Simulation summary

We ran r2SCAN on an As–P defect pair (As_{N}–P_{N}) in wurtzite gallium mononitride (charge 0, C1 symmetry, atom: the defect's P, with 4 Ga as neighbours) and found that its on-site force constant (stiffest axis, with all other atoms held) is 23.5 eV/Å², its on-site force constant (middle axis, with all other atoms held) is 22.2 eV/Å² and its on-site force constant (softest axis, with all other atoms held) is 20.8 eV/Å².
We ran r2SCAN on a C–Mg defect pair (C_{Si}–Mg_{Si}) in 4H-carborundum in #186 (4H polytype, charge +1, Cs symmetry, atom: the defect's C, with 3 C as neighbours) (remark: the ground state's spin is unsure) and found that its on-site force constant (stiffest axis, with all other atoms held) is 42.2 eV/Å², its on-site force constant (middle axis, with all other atoms held) is 28.4 eV/Å² and its on-site force constant (softest axis, with all other atoms held) is 16.6 eV/Å².